formula & symmetry & case & functional & remark & resistivity of a 5 nm wide square wire at 295 K [μΩ cm] & resistivity of a 10 nm wide square wire at 295 K [μΩ cm] & resistivity of a 20 nm wide square wire at 295 K [μΩ cm] \\
\hline
Ni₂TaAl & Fm-3m & (111) surface orientation, [10-1] transport direction, no grain boundaries, purely diffuse surface scattering & RPBE + a Boltzmann size-effect model & not checked against measurements; its bulk resistivity comes from a calculation that missed its lab check; the lattice has imaginary phonons at 295 K in one or more functionals & 88.9 & 74.8 & 68.2 \\